With r2SCAN, we obtain for Ar trapped at a vacancy of Si in RuSi (space group Pm-3m) (Ar next to 8 Ru and 6 Si) a vibrational energy ħω of Ar in the fixed host (lowest of three modes) of 35 meV, a vibrational energy ħω of Ar in the fixed host (middle of three modes) of 35 meV and a vibrational energy ħω of Ar in the fixed host (highest of three modes) of 35 meV. With r2SCAN, we obtain for interstitial Ar (Ar_{i}) diffusion in tungsten (space group Im-3m, #229) (at the highest saddle for diffusion in three dimensions, Ar next to 5 W) a vibrational energy ħω of Ar in the fixed host (lower of two modes across the path) of 56 meV and a vibrational energy ħω of Ar in the fixed host (higher of two modes across the path) of 63 meV.